Simulation summary

## Mn₂InSbO₆ (P1, #1)
r²SCAN+U results
net magnetization: 0.0 μB per atom

## Zn₂₀Ge₂Si₁₈AsN₃₉ (P1, #1)
DD-RSH-CAM with spin-orbit coupling results
theoretical bandgap: 2.9 eV

## Zr5CN4 (R-3m)
LDA results
shear modulus G: 182 GPa
E-modulus: 447 GPa

## Mn2Pd (Immm)
r2SCAN results
min(E_non-FM) − EFM: -284 meV per magnetic atom

## VNiPd (Pmmn, #59)
r2SCAN results
ΔEf: -0.2 eV per atom

## BaLa₉As₈SeS (R3m, #160)
r²SCAN+rVV10 results
γ (most stable face and termination): 1.32 J/m^2

## α-V2O5 (Pmmn)
r²SCAN+U results
ΔEf: -2.3 eV per atom
experiment: formation enthalpy = -1600 kJ/mol (298 K)

## Zr₅As₃O (P6₃/mcm, #193)
r2SCAN results
ρ: 7.52 g/cc
formation energy with respect to competing phases: 96 meV/atom
energy of cohesion: 5.96 eV per atom
electronic DOS g(EF): 0.42 per eV per atom